| Crystal | Symmetry | Functional | Magnetic moment per atom [Bohr magnetons per atom] |
|---|---|---|---|
| LiZnN | P63mc, No. 186 | rev-vdW-DF2 | 0.00 |
| Ag2CuAsS4 | Pmn21 | r2SCAN | 0.00 |